DFT results

crystal; system; theory; remark; thermochemical threshold at 0 K [eV]
gas-phase dissociative ionization e⁻ + TeEtF → TeF + C2H5⁺ + 2 e⁻; -; CCSD(T)//ωB97X-D3(BJ); not checked against measurements; 10.33
gas-phase dissociative ionization e⁻ + GeMe2Br → GeMeBr + CH3⁺ + 2 e⁻; -; CCSD(T)//ωB97X-D3(BJ); not checked against measurements; 11.51
the gas-phase dissociative ionization e⁻ + B2(OH)4 → HOB(OH)B(O)OH⁺ (rearranged) + H + 2 e⁻; parent molecule: tetrahydroxydiboron; r²SCAN-D4//ωB97X-D3(BJ); not checked against measurements; 9.39
gas-phase EI fragmentation MoOBr₄ + e⁻ → [MoOBr₃]⁺ + Br + 2e⁻; -; CCSD(T)//ωB97X-D3(BJ); "not checked against measurements; some of this molecule's thresholds have a large triples correction"; 9.63
dissociative (e,2e) ionization of gas-phase PH₂(CF₃) to CF₃⁺ and neutral PH₂; -; CCSD(T)//ωB97X-D3(BJ); not checked against measurements; 12.11
gas-phase dissociative ionization e⁻ + Si(nPr)(OMe)3 → Si(OMe)3⁺ + nPr + 2 e⁻; -; PBE0-D3(BJ)//ωB97X-D3(BJ); not checked against measurements; 9.99
gas-phase dissociative ionization e⁻ + MoCpH → MoH⁺ + Cp + 2 e⁻; -; B2GP-PLYP-D3(BJ)//ωB97X-D3(BJ); "not checked against measurements; a ground state's spin is unsure"; 10.90
the gas-phase dissociative ionization e⁻ + InF3(SMe2) → InF3 + Me2S⁺ + 2 e⁻; -; r²SCAN-D4//ωB97X-D3(BJ); not checked against measurements; 9.74
gas-phase EI fragmentation SiH₃F + e⁻ → [SiH₃]⁺ + F + 2e⁻; -; PBE0-D3(BJ)//ωB97X-D3(BJ); not checked against measurements; 14.40
gas-phase EI fragmentation GeBr₂I₂ + e⁻ → [GeBrI₂]⁺ + Br + 2e⁻; -; PBE0-D3(BJ)//ωB97X-D3(BJ); not checked against measurements; 10.71
gas-phase EI fragmentation MoO₂ClI + e⁻ → [MoO₂I]⁺ + Cl + 2e⁻; -; ωB97M-V//ωB97X-D3(BJ); not checked against measurements; 13.23
the gas-phase dissociative electron attachment e⁻ + PtOF2 → PtOF + F⁻; -; B2GP-PLYP-D3(BJ)//ωB97X-D3(BJ); "not checked against measurements; a ground state's spin is unsure"; -0.78